Simulation summary

We ran r²SCAN+rVV10 on Rb2Mg3GeP4 [C222] and found that its volume per atom is 25.2 Å³/atom.
We ran r²SCAN on MgPtSi [Pnma] and found that its incompressibility is 132 GPa.
When barium manganese tetrafluoride (BaMnF4) [Cmc21] is calculated with r²SCAN+rVV10, the E_f is -3.58 eV/atom.
When LaBe2H7 [Pc] is calculated with HSE06, the calculated band-gap energy is 4.02 eV.
When Rb2KMoF6 [Fm-3m] is calculated with r²SCAN (remark: the magnetic order is undecided), the magnetization M is 0.30 μ_B/atom.
We ran r²SCAN on W3P [I-4] and found that its ρ is 16.54 g/cm3, its energy relative to competing phases is 103 meV atom⁻¹, its E_coh is 6.93 eV/atom and its electronic density of states at the Fermi level N(E_F) is 0.49 per eV per atom.
When Ag2PS3 [P-31m] is calculated with r²SCANh, the magnetization M is 0.00 μ_B/atom.
We ran r²SCAN+rVV10 on BaSrHf2O6 [I-42m] and found that its E_f is -3.71 eV/atom.